Computed values

With PBE+D3(BJ), we obtain for a sheet of 1T-HfS2 (space group P-3m1) (2 layers) an effective mass of electrons of 0.43 m0. With DFT-PBE, we obtain for a (110) slab of CsCl-type NiAl (10.2 Å film) a mean nearest-neighbour (NN) spacing of 2.464 Å, a film thickness (nucleus to nucleus) of 8.314 Å and a smallest interatomic separation of 2.420 Å. Calculations on vanadium incorporated on the tungsten sublattice in tetragonal WSi2 (under -2.4% of biaxial strain in the (001) plane, 1 in 9) with DFT-PBE yield a lattice parameter a of 3.152 Å, a c-axis lattice parameter of 7.925 Å, an avg. dopant–NN distance (10 neighbors) of 2.569 Å and a volume change per atom of -0.152 %. Calculations on a (11-20) slab of GaAlP2 (space group R3m, rhombohedral) (5.8 Å film) with LAK yield a CBM depth below vacuum of 4.9 eV.